{"formula": "ordered Mg0.5Cd0.5Se", "sg": "Cm, monoclinic", "xc": "r2SCAN meta-GGA", "GH [GPa]": 16.04, "Hill Young's modulus EH [GPa]": 43.56, "highest Γ-point phonon frequency of the simulation cell [cm⁻¹]": 292.9, "formation energy referenced to the P63mc phases of CdSe and MgSe [meV per atom]": 3.028, "polycrystalline Poisson's ratio ν (Hill average)": 0.357, "isotropic aggregate VP [km s⁻¹]": 4.035}
{"formula": "AgCu", "sg": "P-6m2, hexagonal", "xc": "EAM (force field)", "GH [GPa]": 33.20, "Hill Young's modulus EH [GPa]": 90.75, "single-crystal elastic constant C11 [GPa]": 160.7, "single-crystal elastic constant C12 [GPa]": 100.9, "single-crystal elastic constant C13 [GPa]": 80.25, "single-crystal elastic constant C33 [GPa]": 175.6}
{"formula": "InSc2Lu2N5", "sg": "R3m, rhombohedral", "xc": "PET-OMat-S (machine-learned potential)", "GH [GPa]": 115.2, "Hill Young's modulus EH [GPa]": 285.8, "single-crystal elastic constant C11 [GPa]": 357.0, "single-crystal elastic constant C12 [GPa]": 107.1, "single-crystal elastic constant C13 [GPa]": 91.20, "single-crystal elastic constant C33 [GPa]": 355.7}
{"formula": "TaSi5C6", "sg": "P3m1, trigonal", "xc": "PET-OMAD-S (machine-learned potential)", "remark": "doubtful: the cell is unstable against strain in DFT", "GH [GPa]": 106.4, "Hill Young's modulus EH [GPa]": 272.9, "single-crystal elastic constant C11 [GPa]": 418.4, "single-crystal elastic constant C12 [GPa]": 102.0, "single-crystal elastic constant C13 [GPa]": 93.57, "single-crystal elastic constant C33 [GPa]": 465.5}
{"formula": "ordered TaGe0.5Si1.5", "sg": "Cm, monoclinic", "xc": "MACE-MPA-0 (machine-learned potential)", "GH [GPa]": 107.9, "Hill Young's modulus EH [GPa]": 266.1, "polycrystalline Poisson's ratio ν (Hill average)": 0.233, "isotropic aggregate VP [km s⁻¹]": 5.694, "S-wave velocity of the polycrystalline material [km s⁻¹]": 3.361, "Debye temperature from elastic wave velocities [K]": 449.3}
{"formula": "CsKRbBiF6", "sg": "R3", "xc": "DFT (PBEsol)", "GH [GPa]": 10.27, "Hill Young's modulus EH [GPa]": 27.11, "single-crystal elastic constant C11 [GPa]": 46.28, "single-crystal elastic constant C12 [GPa]": 25.20, "single-crystal elastic constant C13 [GPa]": 17.85, "single-crystal elastic constant C33 [GPa]": 26.18}
{"formula": "HfIn2N2", "sg": "R-3m, rhombohedral", "xc": "rVV10", "GH [GPa]": 19.61, "Hill Young's modulus EH [GPa]": 52.00, "single-crystal elastic constant C11 [GPa]": 173.2, "single-crystal elastic constant C12 [GPa]": 73.66, "single-crystal elastic constant C13 [GPa]": 10.57}
{"formula": "MgZnHgCl6", "sg": "Cm", "xc": "LDA+U", "GH [GPa]": 10.35, "Hill Young's modulus EH [GPa]": 27.30, "highest Γ-point phonon frequency of the simulation cell [cm⁻¹]": 321.1, "polycrystalline Poisson's ratio ν (Hill average)": 0.319}
{"formula": "ordered Sn0.5Ge0.5O2", "sg": "Cmmm, orthorhombic", "xc": "DFT (PBEsol)", "GH [GPa]": 105.2, "Hill Young's modulus EH [GPa]": 270.4, "polycrystalline Poisson's ratio ν (Hill average)": 0.286, "isotropic aggregate VP [km s⁻¹]": 7.318, "S-wave velocity of the polycrystalline material [km s⁻¹]": 4.008}
{"formula": "ZnSiAsSb", "sg": "Cc", "xc": "PET-MAD-S 1.6 (machine-learned potential)", "GH [GPa]": 37.53, "Hill Young's modulus EH [GPa]": 93.20, "polycrystalline Poisson's ratio ν (Hill average)": 0.242, "isotropic aggregate VP [km s⁻¹]": 4.720, "S-wave velocity of the polycrystalline material [km s⁻¹]": 2.754, "Debye temperature from elastic wave velocities [K]": 313.8}
{"formula": "Hg2Cd2STe3", "sg": "Pmm2, orthorhombic", "xc": "Stillinger-Weber (force field)", "GH [GPa]": 19.23, "Hill Young's modulus EH [GPa]": 50.75, "polycrystalline Poisson's ratio ν (Hill average)": 0.319, "isotropic aggregate VP [km s⁻¹]": 3.247, "S-wave velocity of the polycrystalline material [km s⁻¹]": 1.673, "Debye temperature from elastic wave velocities [K]": 176.7}
{"formula": "CuCdOS", "sg": "P4/nmm, tetragonal", "xc": "MACE-MPA-0 (machine-learned potential)", "GH [GPa]": 21.22, "Hill Young's modulus EH [GPa]": 56.12, "single-crystal elastic constant C11 [GPa]": 171.0, "single-crystal elastic constant C12 [GPa]": 84.33, "single-crystal elastic constant C13 [GPa]": 19.96, "single-crystal elastic constant C33 [GPa]": 38.03}
{"formula": "RuZr2HfN4", "sg": "I4/mmm, tetragonal", "xc": "PET-OMat-S (machine-learned potential)", "GH [GPa]": 104.6, "Hill Young's modulus EH [GPa]": 274.5, "single-crystal elastic constant C11 [GPa]": 443.4, "single-crystal elastic constant C12 [GPa]": 126.9, "single-crystal elastic constant C13 [GPa]": 146.6, "single-crystal elastic constant C33 [GPa]": 463.6}
{"formula": "TiLi2K2Te4", "sg": "C222, orthorhombic", "xc": "PET-OMat-S+D3(BJ) (machine-learned potential)", "GH [GPa]": 9.06, "Hill Young's modulus EH [GPa]": 23.17, "polycrystalline Poisson's ratio ν (Hill average)": 0.279, "isotropic aggregate VP [km s⁻¹]": 2.747, "S-wave velocity of the polycrystalline material [km s⁻¹]": 1.521, "Debye temperature from elastic wave velocities [K]": 161.2}
{"formula": "AgMg2AlSe4", "sg": "I-42m", "xc": "DFT (PBEsol)", "GH [GPa]": 16.18, "Hill Young's modulus EH [GPa]": 44.09, "single-crystal elastic constant C11 [GPa]": 67.85, "single-crystal elastic constant C12 [GPa]": 47.95, "single-crystal elastic constant C13 [GPa]": 46.69}
{"formula": "Bi2Ga3CuTe2", "sg": "P-4m2, tetragonal", "xc": "PET-MAD-S 1.6 (machine-learned potential)", "GH [GPa]": 25.28, "Hill Young's modulus EH [GPa]": 64.13, "single-crystal elastic constant C11 [GPa]": 83.79, "single-crystal elastic constant C12 [GPa]": 18.63, "single-crystal elastic constant C13 [GPa]": 36.03, "single-crystal elastic constant C33 [GPa]": 66.44}
{"formula": "Y2LaNC2", "sg": "P-3m1, trigonal", "xc": "MACE-MPA-0 (machine-learned potential)", "GH [GPa]": 42.46, "Hill Young's modulus EH [GPa]": 112.1, "single-crystal elastic constant C11 [GPa]": 165.2, "single-crystal elastic constant C12 [GPa]": 62.00, "single-crystal elastic constant C13 [GPa]": 72.34, "single-crystal elastic constant C33 [GPa]": 195.2}
{"formula": "Zn2BeCdO4", "sg": "I-42m, tetragonal", "xc": "SevenNet-l3i5 (machine-learned potential)", "GH [GPa]": 46.94, "Hill Young's modulus EH [GPa]": 126.2, "single-crystal elastic constant C11 [GPa]": 199.3, "single-crystal elastic constant C12 [GPa]": 124.7, "single-crystal elastic constant C13 [GPa]": 119.2, "single-crystal elastic constant C33 [GPa]": 135.8}
{"formula": "Mo3V4Ta", "sg": "P4/mmm, tetragonal", "xc": "PET-OMat-S (machine-learned potential)", "GH [GPa]": 31.31, "Hill Young's modulus EH [GPa]": 89.41, "single-crystal elastic constant C11 [GPa]": 247.2, "single-crystal elastic constant C12 [GPa]": 216.1, "single-crystal elastic constant C13 [GPa]": 158.6, "single-crystal elastic constant C33 [GPa]": 297.6}
{"formula": "Sc3In2P4N", "sg": "Cm, monoclinic", "xc": "PET-OMAD-S (machine-learned potential)", "GH [GPa]": 29.34, "Hill Young's modulus EH [GPa]": 78.72, "highest Γ-point phonon frequency of the simulation cell [cm⁻¹]": 486.7, "polycrystalline Poisson's ratio ν (Hill average)": 0.342, "isotropic aggregate VP [km s⁻¹]": 5.185, "S-wave velocity of the polycrystalline material [km s⁻¹]": 2.543}
{"formula": "TlPO4 (thallic phosphate)", "sg": "Cmcm, orthorhombic", "xc": "PET-OMAD-S (machine-learned potential)", "GH [GPa]": 31.27, "Hill Young's modulus EH [GPa]": 81.46, "polycrystalline Poisson's ratio ν (Hill average)": 0.303, "isotropic aggregate VP [km s⁻¹]": 4.203, "S-wave velocity of the polycrystalline material [km s⁻¹]": 2.236, "Debye temperature from elastic wave velocities [K]": 314.4}
{"formula": "Al2Ag3Zn3", "sg": "P-62m, hexagonal", "xc": "PET-OMAD-S (machine-learned potential)", "remark": "doubtful: the cell is unstable against strain in DFT", "GH [GPa]": 16.32, "Hill Young's modulus EH [GPa]": 46.06, "single-crystal elastic constant C11 [GPa]": 110.0, "single-crystal elastic constant C12 [GPa]": 86.44, "single-crystal elastic constant C13 [GPa]": 62.79, "single-crystal elastic constant C33 [GPa]": 135.1}
{"formula": "CaMg2NAs", "sg": "P4/mmm", "xc": "PET-OMAD-S (machine-learned potential)", "GH [GPa]": 62.79, "Hill Young's modulus EH [GPa]": 150.1, "single-crystal elastic constant C11 [GPa]": 161.0, "single-crystal elastic constant C12 [GPa]": 65.30, "single-crystal elastic constant C13 [GPa]": 29.76, "single-crystal elastic constant C33 [GPa]": 167.7}
{"formula": "SrCaAuBi", "sg": "F-43m", "xc": "N12", "GH [GPa]": 22.58, "Hill Young's modulus EH [GPa]": 57.00, "single-crystal elastic constant C11 [GPa]": 79.57, "single-crystal elastic constant C12 [GPa]": 20.10, "single-crystal elastic constant C44 [GPa]": 18.76, "polycrystalline Poisson's ratio ν (Hill average)": 0.262}